DFT results

[PBEsol] L12 titanium trialuminide: lowest optical-branch frequency at the BZ center (negative for an imaginary mode) = 262.4 cm⁻¹